When cupric oxide (CuO) (P42/mmc) (ε_biax = +0.8% in the (001) plane) is calculated with r²SCAN, the mean density of states in a window of roughly ±0.2 eV centred on EF is 0.534 states/eV per atom, the Fermi-surface average of vF is 3.089 10⁵ m/s, the E(ε) − E(0) is 0.696 meV/atom and the average in-plane stress (tensile positive) is 1.530 GPa.

We ran r²SCAN on AgCu3Ni2Sn2 (Pmm2) and found that its mean density of states in a window of roughly ±0.2 eV centred on EF is 0.419 states/eV per atom.

We ran PBEsol on SrTaO3 (Pm-3m) (lattice fixed to that of BaTaO3) (remark: doubtful) and found that its mean density of states in a window of roughly ±0.2 eV centred on EF is 0.235 states/eV per atom.

When SnMoS2Se2 (P3m1) (under biaxial strain of +1.6% in the (0001) plane, other dimensions fixed) is calculated with PBE+D3(BJ), the mean density of states in a window of roughly ±0.2 eV centred on EF is 0.223 states/eV per atom, the E(ε) − E(0) is 5.758 meV/atom and the average in-plane stress (tensile positive) is 2.678 GPa.

We ran r²SCAN+D3(BJ) on CuSnO2 (P4mm) (-3.6% biaxial strain in the (001) plane) and found that its mean density of states in a window of roughly ±0.2 eV centred on EF is 0.234 states/eV per atom, its Fermi-surface average of vF is 5.116 10⁵ m/s, its E(ε) − E(0) is 41.27 meV/atom and its average in-plane stress (tensile positive) is -11.19 GPa.

When TiCoNi2Si4 (Pm) is calculated with revPBE, the mean density of states in a window of roughly ±0.2 eV centred on EF is 0.558 states/eV per atom.

We ran PBEsol on Ag2Cu2Al3 (I4mm) (ε_biax = +1% in the (001) plane) and found that its mean density of states in a window of roughly ±0.2 eV centred on EF is 0.237 states/eV per atom, its E(ε) − E(0) is 0.674 meV/atom and its average in-plane stress (tensile positive) is 0.669 GPa.

We ran PBE on MgPdF4 (Cmmm) (ε_biax = +1% in the (010) plane) and found that its mean density of states in a window of roughly ±0.2 eV centred on EF is 0.891 states/eV per atom, its E(ε) − E(0) is 1.228 meV/atom and its average in-plane stress (tensile positive) is 1.704 GPa.

When Zr6AlSb (C2/m) (ε_biax = -1% in the (001) plane) is calculated with PBEsol, the mean density of states in a window of roughly ±0.2 eV centred on EF is 1.115 states/eV per atom, the E(ε) − E(0) is 1.475 meV/atom and the average in-plane stress (tensile positive) is -0.924 GPa.

When NaSr2OsS6 (Fm-3m) (at 1.5 GPa) is calculated with optB86b-vdW, the mean density of states in a window of roughly ±0.2 eV centred on EF is 0.856 states/eV per atom.

When LuFe2B2C (I4/mmm) is calculated with MS2, the mean density of states in a window of roughly ±0.2 eV centred on EF is 0.379 states/eV per atom, the spin polarization ratio near the Fermi energy is -52.77 % and the largest atomic spin magnetic moment is 1.676 Bohr magnetons.

When NaGa4 (I4/mmm) is calculated with r²SCAN, the mean density of states in a window of roughly ±0.2 eV centred on EF is 0.183 states/eV per atom.

We ran PBE on PbGeAs2 (R3m) (on the lattice of PbSiAs2) and found that its mean density of states in a window of roughly ±0.2 eV centred on EF is 0.445 states/eV per atom and its Fermi-surface average of vF is 6.985 10⁵ m/s.

When AlVS4 (P-6m2) is calculated with PBE+D3(BJ), the mean density of states in a window of roughly ±0.2 eV centred on EF is 0.650 states/eV per atom, the spin polarization ratio near the Fermi energy is -35.32 % and the largest atomic spin magnetic moment is 0.724 Bohr magnetons.

We ran PBEsol on PbV2SnO6 (Fm-3m) and found that its mean density of states in a window of roughly ±0.2 eV centred on EF is 0.345 states/eV per atom, its spin polarization ratio near the Fermi energy is 10.15 % and its largest atomic spin magnetic moment is 0.296 Bohr magnetons.

When Ta2HfW2C5 (C2/m) is calculated with PBEsol, the mean density of states in a window of roughly ±0.2 eV centred on EF is 0.327 states/eV per atom.

When WSi (P-6m2) is calculated with PBEsol, the mean density of states in a window of roughly ±0.2 eV centred on EF is 0.323 states/eV per atom, the Fermi-surface average of vF is 4.904 10⁵ m/s, the polarization-averaged intraband plasma energy is 3.829 eV, the basal-plane Drude plasma energy ħω_p is 3.502 eV, the ħω_p,c is 4.411 eV and the direction-averaged ρλ is 17.90 10⁻¹⁶ Ω m².

When Ir2ZnSi2 (P-3m1) (under biaxial strain of +1.5% in the (0001) plane, other dimensions fixed) is calculated with optB88-vdW, the mean density of states in a window of roughly ±0.2 eV centred on EF is 0.324 states/eV per atom.

When rock-salt nickel oxide (ε_biax = +1.2% in the (001) plane) is calculated with LDA (VWN) (remark: not the ground state; doubtful), the mean density of states in a window of roughly ±0.2 eV centred on EF is 0.992 states/eV per atom, the Fermi-surface average of vF is 3.966 10⁵ m/s and the largest atomic spin magnetic moment is 0.000 Bohr magnetons. Measurements on unstrained NiO (Fm-3m) find an ordered moment of 1.81 μB (for Ni, neutron diffraction).

When CdIn2SnO6 (P-6m2) is calculated with r²SCAN, the mean density of states in a window of roughly ±0.2 eV centred on EF is 0.085 states/eV per atom.

We ran PW91 on MnFeNi6 (P4/mmm) (+2.4% biaxial strain in the (110) plane) and found that its mean density of states in a window of roughly ±0.2 eV centred on EF is 0.797 states/eV per atom, its spin polarization ratio near the Fermi energy is -39.49 % and its largest atomic spin magnetic moment is 3.360 Bohr magnetons.

We ran PBE on ordered W0.5Mo0.5N (P-3m1) (ε_biax = -0.5% in the (0001) plane) and found that its mean density of states in a window of roughly ±0.2 eV centred on EF is 0.448 states/eV per atom, its Fermi-surface average of vF is 7.255 10⁵ m/s, its E(ε) − E(0) is 1.258 meV/atom and its average in-plane stress (tensile positive) is -3.398 GPa.

When CdSnAsBi (R3m) is calculated with PBE (remark: doubtful), the mean density of states in a window of roughly ±0.2 eV centred on EF is 0.082 states/eV per atom.

We ran PBE on Ag3Sn (Fm-3m) and found that its mean density of states in a window of roughly ±0.2 eV centred on EF is 0.232 states/eV per atom and its Fermi-surface average of vF is 11.12 10⁵ m/s.